{"compound": "FeCo2Ni", "space_group": "#156", "system": "neutral Va_{Ni}, 36-atom cell", "method": "GGA-PBEsol", "electronic density of states near the Fermi level (within about 0.4 eV) [states/eV per atom]": 1.099, "spin polarization near E_F [%]": -36.99, "total spin magnetic moment of the cell [μ_B]": 55.72, "maximum spin magnetic moment on a single atom [μ_B]": 2.352}
{"compound": "Zr6AlSiC4", "space_group": "P-6m2", "method": "GGA-PBE", "electronic density of states near the Fermi level (within about 0.4 eV) [states/eV per atom]": 0.294}
{"compound": "Si2GeC", "space_group": "#115", "method": "GGA-PBE", "electronic density of states near the Fermi level (within about 0.4 eV) [states/eV per atom]": 0.184}
{"compound": "body-centered cubic molybdenum", "system": "Ru_{Mo}, 1 in 32", "method": "GGA-PBE", "electronic density of states near the Fermi level (within about 0.4 eV) [states/eV per atom]": 0.724}
{"compound": "Sb4As3Br3", "space_group": "#2", "system": "neutral Va_{As} (6-fold site), 40-atom cell", "method": "PBE+D3(BJ)", "electronic density of states near the Fermi level (within about 0.4 eV) [states/eV per atom]": 0.175}
{"compound": "layered LiTiO2", "system": "Cl_{O}, 1 in 14", "method": "DFT-LDA", "electronic density of states near the Fermi level (within about 0.4 eV) [states/eV per atom]": 0.380}
{"compound": "ordered Si2.5Ge0.5C2", "space_group": "#8", "system": "N_{C} (site 3 of 4), 1 in 12", "method": "GGA-PBEsol", "electronic density of states near the Fermi level (within about 0.4 eV) [states/eV per atom]": 0.136}
{"compound": "Ge5C3", "space_group": "Cm", "system": "As substituting for C (site 2 of 3), 11.1% As", "method": "GGA-PBEsol", "electronic density of states near the Fermi level (within about 0.4 eV) [states/eV per atom]": 0.175}